DFT results

Formula	System	Method	Result
the second intermediate in the aqueous cleavage of the Si-C bond of Si(OH)3-CH2SiH3 (a cluster model of SiC or SiCO) by HF	3 further explicit waters, etchant at 1 mol/L, dissociative path; at this point: with the bond broken and nothing in its place	ωB97M-V/SMD//B3LYP-D4	intrinsic atomic orbital charge on the central Si 1.88 e; intrinsic atomic orbital charge on the leaving C -0.89 e
second transition state in the aqueous cleavage of the Si-Si bond of Si(OH)2-Si on an edge of a ten-atom cage cut from silicon and capped with H, as on a (100) face (a cluster model of silicon) by water	3 further explicit waters, in pure water, direct path with no adduct; at this point: 2 H transfers	ωB97M-V/SMD//B3LYP-D4	intrinsic atomic orbital charge on the central Si 1.58 e; intrinsic atomic orbital charge on the leaving Si -0.20 e
SiH₃-GeH₃ cluster model of SiGe at the third transition state of silicon–germanium bond scission by OH⁻ in water	3 further explicit waters, etchant at 1 mol/L, associative path; at this point: H transfer	ωB97M-V/SMD//B3LYP-D4	intrinsic atomic orbital charge on the central Si 1.01 e; intrinsic atomic orbital charge on the leaving Ge -0.12 e
third transition state in the aqueous cleavage of the Si-Si bond of Si(OSiH3)(SiH3)2-SiH3 (a cluster model of silicon under its native oxide) by OH⁻	3 further explicit waters, etchant at 1 mol/L, associative path; at this point: H transfer	ωB97M-V/SMD//B3LYP-D4	intrinsic atomic orbital charge on the central Si 1.03 e; intrinsic atomic orbital charge on the leaving Si -0.10 e
second intermediate in the aqueous cleavage of the Si-Si bond of Si(SiH3)F2-SiH3 (a cluster model of silicon) by NH3	3 further explicit waters, etchant at 1 mol/L, associative path; at this point: with the bond broken and a new group on the center	ωB97M-V/SMD//B3LYP-D4	intrinsic atomic orbital charge on the central Si 1.59 e; intrinsic atomic orbital charge on the leaving Si -0.27 e
the third transition state in the aqueous cleavage of the Si-Si bond of SiH(OSiH3)2-SiH3 (a cluster model of silicon's native oxide) by water	3 further explicit waters, in pure water, associative path; at this point: 2 H transfers	ωB97M-V/SMD//B3LYP-D4	intrinsic atomic orbital charge on the central Si 1.68 e; intrinsic atomic orbital charge on the leaving Si -0.11 e
third transition state in the aqueous cleavage of the Si-Si bond of Si(OH)3-SiH3 (a cluster model of silicon) by OH⁻	2 further explicit waters, etchant at 1 mol/L, associative path; at this point: H transfer	ωB97M-V/SMD//B3LYP-D4	intrinsic atomic orbital charge on the central Si 1.91 e; intrinsic atomic orbital charge on the leaving Si -0.07 e
third transition state in the aqueous cleavage of the Si-Si bond of Si(OH)3-SiH3 (a cluster model of silicon) by NH2O⁻	3 further explicit waters, etchant at 1 mol/L, associative path; at this point: H transfer	ωB97M-V/SMD//B3LYP-D4	intrinsic atomic orbital charge on the central Si 1.92 e; intrinsic atomic orbital charge on the leaving Si -0.09 e
the second intermediate in the aqueous cleavage of the Si-Si bond of SiH3-SiH3 (a cluster model of silicon) by HO2⁻ (keeping its O-O bond)	3 further explicit waters, etchant at 1 mol/L, associative path; at this point: with the bond broken and a new group on the center	ωB97M-V/SMD//B3LYP-D4	intrinsic atomic orbital charge on the central Si 1.02 e; intrinsic atomic orbital charge on the leaving Si -0.18 e; Si-O Wiberg bond order (new bond) 0.68
third transition state in the aqueous cleavage of the Si-Ge bond of Si(GeH3)(OH)2-GeH3 (a cluster model of SiGe) by HF with H3O⁺	3 further explicit waters, etchant at 1 mol/L, its parts already together, associative path; at this point: 2 H transfers	ωB97M-V/SMD//B3LYP-D4	intrinsic atomic orbital charge on the central Si 1.60 e; intrinsic atomic orbital charge on the leaving Ge -0.18 e
the third transition state in the aqueous oxidation of the Si-Sn bond of SiH2(OH)-SnH3 (a cluster model of SiGeSn) by HO2⁻	3 further explicit waters, etchant at 1 mol/L, multistep oxidation; at this point: Sn-O forms and O-O breaks	ωB97M-V/SMD//B3LYP-D4	intrinsic atomic orbital charge on the central Si 1.37 e; intrinsic atomic orbital charge on the leaving Sn -0.15 e
second intermediate in the aqueous cleavage of the Si-Si bond of SiH(OH)-SiH2 in the ring SiH(OH)(SiH2)4 (a cluster model of amorphous silicon) by HF	3 further explicit waters, etchant at 1 mol/L, associative path; at this point: with the bond broken and a new group on the center	ωB97M-V/SMD//B3LYP-D4	intrinsic atomic orbital charge on the central Si 1.26 e; intrinsic atomic orbital charge on the leaving Si -0.30 e; Si-F Wiberg bond order (new bond) 0.58